Simulation summary

Compound; Space group; System; Theory; Remark; Result
Sc/Ta-codoped Hf0.5Zr0.5O2 in the antipolar Pbca phase, 3.12 cation% Sc and 3.12 cation% Ta; -; zero stress, one Hf15Zr15ScTaO64 special quasirandom structure (SQS); DFT (LDA); not checked against measurements; "pseudocubic short-axis length 4.961 angstrom; intermediate pseudo-cubic cell parameter 5.011 angstrom; long-axis lattice parameter of the pseudocubic cell 5.187 angstrom"
single Cu adatom at a B-type step on Cu(111) with Ag in every other edge site; -; -; transition-state theory on RPBE with r2SCAN+rVV10's prefactor; "the same calculation in r2SCAN+rVV10 missed its lab check on barriers; the adatom is metastable, as it's lower once it enters or rearranges the surface; the added element's arrangement is assumed"; "rate constant k(25 °C) per path for descent of the step by hopping 1100 s⁻¹; rate constant k(100 °C) per path for descent of the step by hopping 86000 s⁻¹; rate constant k(250 °C) per path for descent of the step by hopping 1.2e+07 s⁻¹; rate constant k(400 °C) per path for descent of the step by hopping 1.9e+08 s⁻¹"
diamond cubic silicon; Fd-3m; O–In complex (O_i–In_Si), charge 0, spin 1/2, about Cs symmetry, nucleus: Si with 4 Si at 2.35 to 2.37 Å, 3.73 Å from the atom with the most spin, mean of 2 alike; DD-PBE0 on HSE06 geometries; -; spin-up minus spin-down electron count in the atom's Voronoi cell 0.032 electrons
α-Al2O3; R-3c; interstitial Ni, charge +2, 2 unpaired electrons, no free-carrier scattering, 1e20 defects/cm³, averaged over directions; r2SCAN + T-matrix and Boltzmann transport; "this method missed its lab check on dopants that give free carriers; the defect's scattering is probably a little low; leaves out scattering by the defect's spin or reorientation"; lattice thermal conductivity κL at room temperature with the defect modeled as a massless force-constant perturbation 32.5 W/mK
a single Rh adatom on bare β-Mo2N(001); -; unreacted with the surface; r2SCAN+rVV10; "this method missed its lab check; the slab's magnetism may be an artefact"; binding energy relative to the free atom (positive = bound) 5.14 eV
SF4 adsorbed on the clean Ir(111) surface; -; coverage 0.98 × 10¹⁴ cm⁻², molecular state; r2SCAN+rVV10; at best metastable, as a reacted form is lower in r2SCAN+rVV10; "adsorbate net charge from Bader analysis -0.17 e; ΔΦ_ads -0.08 eV"
amorphous gallium zinc oxide (Ga:Zn = 5:1 in atomic ratio) with interstitial hydrogen; -; averaged over sites; DFT-r2SCAN; "a learned potential made the glass; not checked against measurements; the RPA puts such levels lower in energy"; depth of the (+1/-1) level below the conduction band edge with only the hydride included in charge state -1 -0.48 eV
the aqueous cleavage of the Si-O bond of Si(OSiH3)F2-OSiH3 (a cluster model of SiO2) by HF; -; 2 further explicit waters, etchant at 1 mol/L, associative path; DLPNO-CCSD(T)/CBS//B3LYP-D4 plus ωB97M-V/SMD solvation; "this method missed its lab check; the change with temperature is unreliable; rough, as its top isn't a saddle"; lg(k/s⁻¹) per bond from Eyring theory at 80 °C and c(etchant) = 1 mol/L 3.1
amorphous HfO2 surface bearing 6.7 OH groups per nm²; -; full inhibitor layer of acetylacetone (enol) (bound by Hacac + OH* → C5H7O2* + H2O), 1.19 nm² slab cell, inhibitor loading 3.3 molecules/nm²; r2SCAN+rVV10; one patch of a glass that a learned potential made; "average oxygen–hafnium distance for the bonds that attach the adsorbate to the surface 2.26 angstrom; mean Bader (QTAIM) charge of a molecule's largest adsorbed fragment -0.76 e; μ_cell(inhibited) − μ_cell(uninhibited), positive for the positive end outward 1.09 e Å"
2H-molybdenum disulphide; P63/mmc; Zr substitutional on Mo (Zr_Mo); r2SCAN+rVV10 with HSE06 band edges; -; "no-phonon line energy for hole trapping by the defect in charge state -2 0.79 eV; Franck–Condon shift for hole capture at charge -2 0.01 eV; free-to-bound emission linewidth at room temperature (hole capture in charge state -2) 0.06 eV"
gaseous TiF(NH2); -; name: amidofluorotitanium; r2SCAN-D4//ωB97X-D3(BJ); not checked against measurements; "IP_vert 7.19 eV; AIE 7.01 eV; EA_vert 0.47 eV; adiabatic EA 0.50 eV; VDE of the anion 0.54 eV"
unsupported 6-cation-layer ZrO2 (100) slab cleaved from the antipolar Pbca phase; -; Miller indices referred to a 10.1 × 5.3 × 5.1 Å cell, clean surface; r2SCAN+rVV10; "not checked against measurements; the k-mesh can miss a band edge"; "mean IE of the two faces 7.39 eV; mean of the top- and bottom-surface EAs 3.31 eV; calculated band gap (counting any surface states) 4.1 eV"
Ta(HN(CH3)2)(N(CH3)2)3(NH) adsorbed on N-terminated ε-TaN(10-11); -; -; r2SCAN+rVV10//rev-vdW-DF2; the same calculation in rev-vdW-DF2 missed its lab check; ΔE_form (ref. Ta(s), CH4(g), NH3(g), H2(g)) 2.57 eV
InGaZnO4 (amorphous, low density, 5.53 g/cm³); -; "In atom (with a share of the trapped electrons; neighbours O at 2.07, 2.17, 2.25 and 2.40 Å; nearest metal In at 2.92 Å; 3.01 Å from the defect) at interstitial H (charge -1; as a hydroxyl; nearest metals In at 2.5 Å, In at 2.7 Å, Zn at 2.7 Å, In at 2.7 Å and In at 2.9 Å)"; LAK on r2SCAN geometries; "such values missed their lab check, which had only other elements; a learned potential made the glass; metals trap two of the electrons, and in HSE06 such forms are almost never as stable as charge +1; includes a lasting rearrangement of the glass"; "¹¹⁵In NQCC (C_Q) -187 MHz; ηQ 0.74"
Hf0.5Zr0.5O2:Mn (Pca2₁, 9.38% cation-site substitution, 4.69% of O sites vacant for charge balance); -; zero stress, one Zr15Hf14Mn3O61 special quasirandom structure (SQS); DFT-HSE06; not checked against measurements; "cell length a 5.221 angstrom; b-axis lattice parameter 5.057 angstrom; c-axis length 5.088 angstrom"
acetylacetone (Hacac) adsorbed on the Rh(111) surface; -; Hacac: acetylacetone (enol); r2SCAN+rVV10//rev-vdW-DF2; "the same calculation in rev-vdW-DF2 missed its lab check; the slab's lower magnetic state isn't used"; "E_ads (negative if bound) -2.06 eV; formation energy E_f with respect to gaseous CH4, H2O and H2 3.96 eV"